First-principles data

When a surface Ti atom (bonded to 6 Si, and to O of the adsorbate; level with the adsorbate-free surface's top heavy atom) beside adsorbed atomic O on pristine (001) facet of C54-type TiSi2 (adsorbate coverage of 0.64 per nm²) is calculated with r²SCAN ΔSCF on r²SCAN+rVV10 geometries (remark: its lab check passed, but had no case like this; the thin slab distorts; the surface is metastable, as it has a lower form; its calibration, in a metal, may not carry over), the core-level Ti 2p3/2 binding energy (from the Fermi level, calibrated to one measured line) is 454.11 eV.